Simulation summary

Within rev-vdW-DF2, Al(EtCp) adsorbed on Al-terminated Ni2Al3(10-11) (remark: this method missed its lab check on binding energies) is found to have a Gibbs adsorption energy within the harmonic approximation at 200 °C and 10 Pa of -0.55 eV, a Gibbs adsorption energy within the harmonic approximation at 300 °C and 10 Pa of -0.28 eV and a Gibbs adsorption energy within the harmonic approximation at 400 °C and 10 Pa of -0.02 eV.
Within optB88-vdW//rev-vdW-DF2, SiF3CH3 adsorbed on Ni/Si-terminated NiSi(010) (axes b < a < c) (remark: the same calculation in rev-vdW-DF2 missed its lab check on binding energies) is found to have a Gibbs adsorption energy within the harmonic approximation at 200 °C and 10 Pa of 0.77 eV, a Gibbs adsorption energy within the harmonic approximation at 300 °C and 10 Pa of 0.99 eV and a Gibbs adsorption energy within the harmonic approximation at 400 °C and 10 Pa of 1.21 eV.
Within rev-vdW-DF2, adsorbed HCl on θ-CuAl2(101) with mixed Al/Cu termination (remark: this method missed its lab check on binding energies) is found to have a Gibbs adsorption energy within the harmonic approximation at 200 °C and 10 Pa of 0.69 eV, a Gibbs adsorption energy within the harmonic approximation at 300 °C and 10 Pa of 0.89 eV and a Gibbs adsorption energy within the harmonic approximation at 400 °C and 10 Pa of 1.08 eV.
Within optB88-vdW//rev-vdW-DF2, Al(N(CH3)2)2Cl adsorbed on Al/Cu-terminated η2-CuAl(001) (axes b < c < a) (remark: the same calculation in rev-vdW-DF2 missed its lab check on binding energies) is found to have a Gibbs adsorption energy within the harmonic approximation at 200 °C and 10 Pa of -1.79 eV, a Gibbs adsorption energy within the harmonic approximation at 300 °C and 10 Pa of -1.46 eV and a Gibbs adsorption energy within the harmonic approximation at 400 °C and 10 Pa of -1.14 eV.
Within optB88-vdW//rev-vdW-DF2, SiCl2F2 on the Si-terminated ZrSi2(021) surface (axes c < a < b) (remark: the same calculation in rev-vdW-DF2 missed its lab check on binding energies) is found to have a Gibbs adsorption energy within the harmonic approximation at 200 °C and 10 Pa of 0.81 eV, a Gibbs adsorption energy within the harmonic approximation at 300 °C and 10 Pa of 1.04 eV and a Gibbs adsorption energy within the harmonic approximation at 400 °C and 10 Pa of 1.28 eV.
Within r2SCAN+rVV10//rev-vdW-DF2, AlH2(iPr-amd) adsorbed on Al-terminated NiAl(100) (iPr-amd: N,N'-diisopropylacetamidinate) (remark: the same calculation in rev-vdW-DF2 missed its lab check on binding energies; some starts fell apart, so it may be short-lived) is found to have a Gibbs adsorption energy within the harmonic approximation at 200 °C and 10 Pa of -1.74 eV, a Gibbs adsorption energy within the harmonic approximation at 300 °C and 10 Pa of -1.39 eV and a Gibbs adsorption energy within the harmonic approximation at 400 °C and 10 Pa of -1.05 eV.